Computed values

Crystal; System; Functional; Remark; Weakening of adsorption relative to the clean surface (positive if weaker) [eV]
CH₃CH₂OH adsorbed on Ru(0001) precovered with trimethylenemethane at 2.9 per nm²; 1.02 nm² cell, tmm: trimethylenemethane; RPBE//rev-vdW-DF2; "the same calculation in rev-vdW-DF2 missed its lab check on clean surfaces; it binds differently on the clean surface"; 0.12
RhH(PF₃)₄ adsorbed on Rh(111) already carrying 5.7 NH adsorbates per square nanometre; 1.57 nm² cell; rev-vdW-DF2; "this method missed its lab check on clean surfaces; an adsorbed state may be short-lived; it binds differently on the clean surface"; 0.17
HI adsorbed on Mo(110) precovered with 12.5 CO per nm²; 1.12 nm² cell; optB88-vdW//rev-vdW-DF2; "the same calculation in rev-vdW-DF2 missed its lab check on clean surfaces; an adsorbed state may be short-lived; it binds differently on the clean surface"; 0.68
SiHCl₃ adsorbed on Si-terminated Mo₃Si(110) precovered with 8.9 C per nm²; 1.35 nm² cell; RPBE//rev-vdW-DF2; "the same calculation in rev-vdW-DF2 missed its lab check on clean surfaces; the surface itself rearranges; may include a further rebuilding of the surface; it binds differently on the clean surface"; 0.10